DFT results

Calculations on the (100) surface of TiVGe in P4/nmm (10.6 Å film) with DFT (LDA) yield an electron work function of 4.17 eV. With TASK, we obtain for a neutral Hf vacancy defect (next to 3 Se and 3 Te) in a sheet of HfSeTe (27-atom supercell) (remark: doubtful) an electron work function of 5.58 eV. Calculations on YCuPb(10-10) surface in P63mc (d_slab = 7.9 Å) with DFT (PBEsol) yield an electron work function of 4.45 eV. Calculations on Ti8Si(100) surface in I4/mmm (d_slab = 17.2 Å) with DFT (PBEsol) yield an electron work function of 3.63 eV. With rMS-RPBEl, we obtain for the (101) surface of Cs2IrCl4Br2 in I4/mmm (11.9 Å film) an electron work function of 5.44 eV. With rVV10, we obtain for a two-dimensional crystal of VSn3SSe7 in Pm (1L) an electron work function of 5.67 eV. Calculations on Sc4Ga2O(100) surface in I4/mmm (d_slab = 6.3 Å) with DFT (r2SCAN) yield an electron work function of 3.04 eV. With DFT (PBEsol), we obtain for the (100) surface of Ta8Nb5 in P-1 (10.5 Å film) an electron work function of 4.17 eV. With DFT (PBEsol), we obtain for ZrIrCu(100) surface in Cmcm (d_slab = 4.2 Å) an electron work function of 4.73 eV. Calculations on the (110) surface of B2 PtAl in Pm-3m (6.5 Å film) with DFT (PBEsol) yield an electron work function of 4.84 eV. Calculations on the (11-20) surface of Sc4NiCu2Ga in R-3m (9.1 Å film) with hybrid DFT (HSE06) yield an electron work function of 3.61 eV. With hybrid DFT (HSE06), we obtain for a (10-10)-oriented film of IrPt2 (approx. thickness: 12 Å, orientation: {211} (parent cubic basis)) an electron work function of 5.51 eV.